According to DFT-r2SCAN, Zn migration along the fcc Rh Σ11 (113)[1-10] symmetric tilt GB (remark: this method missed its lab check) has an energy of the substitutional Zn above the most stable state of Zn there of 0.00 eV and an energy of the pair of substitutional Zn and a vacancy on Rh sites above the most stable state of Zn there of 1.41 eV.
At the DFT-PBEsol level, zinc diffusion along the CSL heterointerface of Cu(111) and β-phase Si₃N₄(0001) (surface cell ratio 9:1, misorientation 0°, ε1 = -0.3% and ε2 = -0.3% in Si₃N₄) (remark: the same calculation in r2SCAN missed its lab check; an idealized interface) shows an energy of the substitutional Zn above the most stable state of Zn there of 0.00 eV, an energy of the pair of substitutional Zn and a vacancy on Cu sites above the most stable state of Zn there of 0.79 eV and an energy of the Zn interstitial or interstitialcy above the most stable state of Zn there of 0.55 eV.